DFT results

Calculations on MoNiB (space group Pnma, orthorhombic) with r²SCAN yield a rigidity modulus of 164 GPa and an E of 417 GPa. With r²SCAN, we obtain for ScPtZn$_{2}$ (space group Fm$\bar{3}$m, cubic) a rigidity modulus of 44 GPa and an E of 120 GPa. With r²SCAN, we obtain for AgCdVO4 (space group Cmcm) a rigidity modulus of 32.6 GPa and an E of 89 GPa. Calculations on LiOs$_{2}$B (space group P6$_{3}$/mmc, hexagonal) with r²SCAN yield a rigidity modulus of 33 GPa and an E of 92 GPa. With PBE, we obtain for VCr2Si6 (space group Immm) a rigidity modulus of 148 GPa and an E of 351 GPa. Calculations on B2 ScMg (space group Pm-3m) with r²SCAN yield a rigidity modulus of 27 GPa and an E of 70 GPa. Calculations on rock-salt VN (space group Fm-3m) with PBE yield a rigidity modulus of 156 GPa and an E of 402 GPa. Experiment gives VN (Fm-3m) a shear modulus of 142 GPa (NaCl type) and a Young's modulus of 357 GPa (NaCl type). Calculations on NaZnGe (space group P6$_{3}$/mmc, hexagonal) with r²SCAN yield a rigidity modulus of 27 GPa and an E of 64 GPa. Calculations on EuIr$_{4}$B$_{4}$ (space group P4$_{2}$/n, tetragonal) with PBE yield a rigidity modulus of 76 GPa and an E of 206 GPa. With r²SCAN, we obtain for Mg2Ti2NbN5 (space group P63mc) a rigidity modulus of 175 GPa and an E of 421 GPa. Calculations on CaPdIn (space group P$\bar{6}$2m, hexagonal) with r²SCAN yield a rigidity modulus of 24 GPa and an E of 65 GPa. Calculations on Li$_{2}$CdSiO$_{4}$ (space group P$\bar{4}$2m, tetragonal) with r²SCAN yield a rigidity modulus of 39 GPa and an E of 103 GPa.